Calculated properties

## beta-nickel monoaluminide(110) surface, 14.2-Å-thick slab
EAM (force field) results
surface energy σ: 1.9 J/m^2

## Heusler SnAg2Li(110) surface, 9.3-Å-thick slab
PBEsol results
average nearest-neighbor distance ⟨d_NN⟩: 2.776 Å
separation of the film's two opposite outermost atomic planes: 7.731 Å
min. internuclear distance: 2.757 Å

## Al2GaInO6(10-10) surface (No. 164), 11.0-Å-thick slab
HSE06@PBE results
calculated band gap: 3.3 eV

## lutetium trifluoride (LuF3) (No. 164), (10-10)-oriented surface, 6.7-Å-thick slab
PBEsol results
average nearest-neighbor distance ⟨d_NN⟩: 2.164 Å
separation of the film's two opposite outermost atomic planes: 5.390 Å
min. internuclear distance: 2.150 Å